Computed values

Q: What does r2SCAN on HSE06 geometries give for C$_\text{Al}$–Zn$_\text{Al}$ in alpha-alumina (charge +1, spin 1/2, about C1 symmetry, nucleus: O with 4 Al at 1.84 to 1.98 Å, 2.63 Å from the atom with the most spin) (remark: in a test radical the isotropic part was over 25% off the all-electron value)?
A: The ¹⁷O A$_{iso}$ is -1.60 MHz and the anisotropic ¹⁷O hyperfine coupling constant b (A∥ = a + 2b) is -3.63 MHz.

Q: What does DD-PBE0 on HSE06 geometries give for La$_\text{Hf}$–Ta$_\text{Hf}$ in HfO$_{2}$ (hafnium oxide) (Pca2$_{1}$) (charge -1, spin 1/2, about C1 symmetry, nucleus: O with 1 Ta at 1.94 Å, 1 Hf at 2.05 Å and 1 La at 2.41 Å, 1.94 Å from the atom with the most spin) (remark: the electron may be partly the host's own)?
A: The ¹⁷O A$_{iso}$ is 2.83 MHz, the anisotropic ¹⁷O hyperfine coupling constant b (A∥ = a + 2b) is -3.21 MHz, the ¹⁷O NQCC is -1.51 MHz and the net unpaired spin inside the atomic Voronoi polyhedron is 0.037 electrons.

Q: What does HSE06 hybrid DFT give for La on Hf's site next to interstitial H in HfSiO4 (I41/amd) (charge -1, spin 1/2, about C1 symmetry, nucleus: O with 1 Si at 1.64 Å and 2 Hf at 2.12 to 2.27 Å, 2.09 Å from the atom with the most spin) (remark: this charge is never the stable one)?
A: The ¹⁷O A$_{iso}$ is -28.4 MHz, the anisotropic ¹⁷O hyperfine coupling constant b (A∥ = a + 2b) is -10.6 MHz, the ¹⁷O NQCC is -2.77 MHz, the quadrupole asymmetry parameter is 0.70, the net unpaired spin inside the atomic Voronoi polyhedron is 0.057 electrons and the net s-electron spin within the atom's projector augmented-wave sphere is 0.004 electrons.

Q: What does HSE06 hybrid DFT give for Si$_\text{Hf}$–O$_\text{i}$ in ordered Hf$_{0.5}$Zr$_{0.5}$O$_{2}$ (Pc) (polar orthorhombic phase, Hf and Zr in alternate (001) planes, charge +1, spin 1/2, about C1 symmetry, nucleus: O with 1 Si at 1.88 Å, 1 Hf at 2.09 Å and 1 Zr at 2.19 Å, 2.43 Å from the atom with the most spin) (remark: this charge is never the stable one)?
A: The ¹⁷O A$_{iso}$ is -1.94 MHz, the anisotropic ¹⁷O hyperfine coupling constant b (A∥ = a + 2b) is -5.07 MHz, the ¹⁷O NQCC is -3.50 MHz, the quadrupole asymmetry parameter is 0.70, the net unpaired spin inside the atomic Voronoi polyhedron is 0.026 electrons and the p-projected spin magnetization within the atom's PAW sphere is 0.023 electrons.

Q: What does PBEsol on HSE06 geometries give for a substitutional vanadium impurity at the Zr site in m-zirconia (charge 0, spin 1/2, about C1 symmetry, nucleus: O with 1 V at 1.90 Å and 2 Zr at 2.09 to 2.10 Å, 1.9 Å from the atom with the most spin)?
A: The ¹⁷O A$_{iso}$ is 3.46 MHz, the anisotropic ¹⁷O hyperfine coupling constant b (A∥ = a + 2b) is -4.29 MHz, the ¹⁷O NQCC is -1.83 MHz and the net unpaired spin inside the atomic Voronoi polyhedron is 0.007 electrons.

Q: What does HSE06 hybrid DFT give for Hf$_\text{Si}$–Li$_\text{i}$ in low quartz (silica) (charge 0, spin 1/2, about C2 symmetry, nucleus: O with 2 Si at 1.62 to 1.63 Å, 3.49 Å from the atom with the most spin, mean of 2 alike) (remark: this charge is never the stable one)?
A: The ¹⁷O A$_{iso}$ is -6.00 MHz, the anisotropic ¹⁷O hyperfine coupling constant b (A∥ = a + 2b) is -0.74 MHz, the ¹⁷O NQCC is -5.49 MHz, the quadrupole asymmetry parameter is 0.12, the net unpaired spin inside the atomic Voronoi polyhedron is 0.011 electrons and the net s-electron spin within the atom's projector augmented-wave sphere is 0.001 electrons.

Task: estimate the r2SCAN on HSE06 geometries result for Ti on Mg's site next to a vacancy of Mg in MgO (Fm-3m) (charge -2, spin 1, about C2v symmetry, nucleus: O with 5 Mg at 2.02 to 2.11 Å and 1 Ti at 2.20 Å, 2.2 Å from the atom with the most spin, mean of 2 alike) (remark: in a test radical the isotropic part was over 25% off the all-electron value).
Answer: ¹⁷O A$_{iso}$ -2.35 MHz and anisotropic ¹⁷O hyperfine coupling constant b (A∥ = a + 2b) 1.55 MHz

Task: estimate the HSE06 hybrid DFT result for Y on La's site next to a vacancy of O in hexagonal La2O3 (P-3m1) (charge +1, spin 1/2, on the O site with 6 La at a mean 2.73 Å, about Cs symmetry, nucleus: O with 1 Y at 2.26 Å and 3 La at 2.37 to 2.50 Å, 3.65 Å from the atom with the most spin, mean of 2 alike).
Answer: ¹⁷O A$_{iso}$ -5.68 MHz, anisotropic ¹⁷O hyperfine coupling constant b (A∥ = a + 2b) -1.64 MHz, ¹⁷O NQCC -0.81 MHz, quadrupole asymmetry parameter 0.26, net unpaired spin inside the atomic Voronoi polyhedron 0.045 electrons and net s-electron spin within the atom's projector augmented-wave sphere 0.001 electrons

Task: estimate the DD-PBE0 on HSE06 geometries result for O$_\text{i}$–O$_\text{i}$ in cubic yttrium oxide (charge +1, spin 1/2, about C1 symmetry, nucleus: O with 1 O at 1.32 Å and 3 Y at 2.33 to 2.64 Å, 1.32 Å from the atom with the most spin).
Answer: ¹⁷O A$_{iso}$ -31.7 MHz, anisotropic ¹⁷O hyperfine coupling constant b (A∥ = a + 2b) -67.4 MHz, ¹⁷O NQCC -15.0 MHz and net unpaired spin inside the atomic Voronoi polyhedron 0.375 electrons